DFT (r2SCAN) gives ordered Cd₂Zr₀.₇₅Ti₀.₂₅O₄ (P2) a density of 6.227 g/cm³, a mean nearest-neighbour distance of 2.103 Å, an a of 6.595 Å, a b lattice parameter of 6.588 Å, a c lattice constant of 9.064 Å and a conventional-cell β of 90.53 °. DFT (r2SCAN) gives a neutral interstitial nitrogen atom (Nᵢ) in LaScGa₆ (P4/mmm) (32 atoms per supercell, pure elements as reference) an energy of formation of 0.25 eV. LDA+U gives Sc₂VAsO₈ (I4̄m2) a CBM effective mass of 1.75 m0. DFT-PBEsol predicts that the (110) surface of HfNi8 (I4/mmm) (10.7 Å film) has a near-Fermi-level density of states (DOS, window half-width ≈ 0.2 eV) of 1.489 states/eV per atom, a near-EF spin polarization of -53.81 % and a largest atomic spin magnetic moment of 0.409 μ_B. DFT (r2SCAN) predicts that Mg₃LaY₂Ag₃ (Amm2) has a mean nearest-neighbour (NN) distance of yttrium for a coordination number of 11 of 3.295 Å. SCAN+rVV10 predicts that ZrMoTiSe₃Te₃ (Cm) (remark: doubtful: it includes the strain energy of another functional's geometry) has a formation energy from the elements of -0.76 eV per atom. DFT (r2SCAN) predicts that ordered Sr₀.₂₅Ca₀.₇₅ZnO₂ (Pm) (remark: doubtful) has a direction-averaged hole mass mh (harmonic mean) of 1.805 m0. hybrid DFT (HSE06) predicts that LaCu2GaGe (P4/nmm) (remark: doubtful: it includes the strain energy of another functional's geometry) has a formation energy from the elements of -0.58 eV per atom.